Simulation summary

alpha′-Ag3In by DFT-PBEsol -> lowest Γ-point phonon frequency excluding acoustic modes (imaginary reported as negative) 97.20 cm-1